Computed values

Formula, Space group, Functional, Formation energy from the elements [eV/atom]
orthorhombic AlAsGa3Sb3, No. 25, PET-MAD-S 1.6 (machine-learned potential), -0.3
tetragonal AsLiSr, No. 129, PET-MAD-S 1.6 (machine-learned potential), -1.2
trigonal Ge3SSe5, No. 156, r2SCAN+D3(BJ), -0.2
tetragonal CoDySi, No. 129, PBEsol, -0.8